{"compound": "YCl3···SiH2Cl2 precursor complex on the gas-phase silylation pathway to Y(SiHCl2)Cl2 + HCl", "system": "singlet spin state", "method": "ωB97X-D3(BJ)", "Y-Cl distance (bond that the reaction breaks) [Å]": 2.46, "Y-Cl Mayer bond order (bond that the reaction breaks)": 0.96, "H-Si distance (bond that the reaction breaks) [Å]": 1.47, "H-Si Mayer bond order (bond that the reaction breaks)": 0.96, "Y-Si distance (bond that the reaction forms) [Å]": 3.54, "Y-Si Mayer bond order (bond that the reaction forms)": 0.00}